First-principles data

r2SCAN+rVV10 run on GaN(10-10), with one F on each top Ga and one H on each top N, etch step *GaF + HCl(g) → *GaF-Cl + H (on 1 N) (HCl splitting its H-Cl bond), 0.99 nm² cell finished: final-state length of the newly formed Ga–Cl bond = 2.15 Å